According to r2SCAN, the F-O pair (F off-centre on a vacant Si site and O off-centre on a vacant Ni site) in orthorhombic nickel monosilicide in No. 62 (MnP type structure, 96-site supercell, 2.45 Å apart, on lattice sites 2.31 Å apart, sharing no host neighbours, F beside 3 Ni, O beside 2 Si) has a minimum O-Si distance of 1.67 Å and a displacement of O from the ideal lattice site of 1.07 Å.